LAK on r2SCAN geometries gives a Zn atom (bonded to 4 O at 1.86 to 2.08 Å) in InGaZnO4 with an amorphous structure (pristine, quenched model 4) (remark: such values missed their lab check; a learned potential made the glass) a ⁶⁷Zn quadrupolar coupling constant C_Q of -21.7 MHz.